| Formula | System | Functional | Remark | Result |
|---|---|---|---|---|
| C–Mn pair (neutral atoms, isolated) | head-on impact, CM-frame energies, lowest electronic state obtained | scalar-relativistic CCSD(T) | not checked against measurements | r$_{min}$ at 1 eV 1.251 Å; r$_{min}$ at 3 eV 1.188 Å; r$_{min}$ at 10 eV 1.059 Å; r$_{min}$ at 30 eV 0.895 Å; r$_{min}$ at 100 eV 0.700 Å; r$_{min}$ at 300 eV 0.521 Å |
| Ne–Co pair (neutral atoms, isolated) | head-on impact, CM-frame energies, lowest electronic state obtained | scalar-relativistic LDA | not checked against measurements | r$_{min}$ at 1000 eV 0.4052 Å; r$_{min}$ at 3000 eV 0.261 Å |
| Ag–Cd pair (neutral atoms, isolated) | head-on impact, CM-frame energies, lowest electronic state obtained | scalar-relativistic CCSD(T) | not checked against measurements | r$_{min}$ at 1 eV 2.158 Å; r$_{min}$ at 3 eV 1.988 Å; r$_{min}$ at 10 eV 1.749 Å; r$_{min}$ at 30 eV 1.507 Å; r$_{min}$ at 300 eV 0.963 Å |
| Ti–Sr pair (neutral atoms, isolated) | head-on impact, CM-frame energies, lowest electronic state obtained | scalar-relativistic r²SCAN | not checked against measurements | r$_{min}$ at 1000 eV 0.566 Å; r$_{min}$ at 3000 eV 0.3891 Å |